Crystal & Symmetry & Functional & Result \\
\hline
trigonal Co$_{2}$Pt$_{9}$ & P$\bar{3}$m1, No. 164 & DFT-r2SCAN & magnetic moment 0.00 μB/atom \\
monoclinic TiSi$_{2}$O$_{6}$ & C2, No. 5 & DFT-r2SCAN & hole self-trapping energy 0.52 eV; depth of the self-trapped hole's level 1.66 eV; depth of the level of a hole self-trapped on O 1.66 eV \\
tetragonal K$_{2}$Na$_{13}$(1 0 0) slab & P4$_{2}$/mnm, No. 136 & DFT-r2SCAN & work function 2.53 eV \\
triclinic FeTi$_{2}$VO$_{6}$ & P1, No. 1 & r²SCAN+U & shear modulus 80 GPa; Young's modulus 211 GPa \\